{"formula": "calcium borohydride diammoniate", "sg": "Pbcn", "xc": "r²SCAN+rVV10", "phonon free energy F_ph(50 K) [meV/atom]": 223, "phonon free energy F_ph(100 K) [meV/atom]": 222, "phonon free energy F_ph(200 K) [meV/atom]": 216, "phonon free energy F_ph(298 K) [meV/atom]": 206, "phonon free energy F_ph(600 K) [meV/atom]": 155, "phonon free energy F_ph(1000 K) [meV/atom]": 50}
{"formula": "Nb6AlTe", "sg": "Pm-3", "xc": "r²SCAN", "phonon free energy F_ph(50 K) [meV/atom]": 31, "phonon free energy F_ph(100 K) [meV/atom]": 28, "phonon free energy F_ph(200 K) [meV/atom]": 11, "phonon free energy F_ph(298 K) [meV/atom]": -18, "phonon free energy F_ph(600 K) [meV/atom]": -148, "phonon free energy F_ph(1000 K) [meV/atom]": -380}